DFT results

Formula  Case  Functional  Remark  ΔE_mix vs. isostructural 2D HfSeTe and 2D ZrSeTe [meV/atom]
HfZrSe₂Te₂  2D sheet  DFT (PBE)  doubtful: the cell and its end members may not have kept one structure  -0.598